Calculated properties

Within GGA-PBEsol, Mg2SnTe3 (space group Immm) is found to have a bulk modulus K of 49 GPa.
Sr2SH2 (space group I4/mmm) was studied in N12, where its bulk modulus K equals 46 GPa.
Within PET-MAD-S 1.6 (machine-learned potential), Ba2AgAuSb2 (space group Pc) is found to have a bulk modulus K of 46 GPa.
Zr5SiN8 (space group R-3m) was studied in PBE0, where its bulk modulus K equals 222 GPa.
Na4SiCN4 (space group C2/m) was studied in PET-MAD-S 1.6 (machine-learned potential), where its bulk modulus K equals 41 GPa.
TaTi2N3 (space group R32) was studied in PET-OMat-S (machine-learned potential), where its bulk modulus K equals 278 GPa.
NbMo3 (space group P4/mmm) was studied in GGA-PBEsol, where its bulk modulus K equals 257 GPa.
Within GGA-PBEsol, SrY2O4 (strontium yttrium oxide) (space group Fd-3m) is found to have a bulk modulus K of 117 GPa.
BaSrMgP2 (space group Cmc2_1) was studied in PBE0, where its bulk modulus K equals 44 GPa.
Within PET-OMat-S (machine-learned potential), CsCo2P2 (space group I4/mmm) is found to have a bulk modulus K of 51 GPa.
Within PET-OMat-S (machine-learned potential), Ta2VSi6 (space group C222) is found to have a bulk modulus K of 180 GPa.
BaLaZn3In (space group P3m1) was studied in HSE12, where its bulk modulus K equals 39 GPa.